According to PBEsol, Si: the Si(001) surface with 1 B, 1 P, 1 Si and 1 H added, structure 84a567 has an energy relative to the starting structure of -2.49 eV.

At the PBEsol level, HfO2: monoclinic HfO2 with 3 C and 1 Ti added, and 1 Hf and 1 O removed, in charge state +2, structure ac08c7 shows an energy relative to the starting structure of -1.00 eV.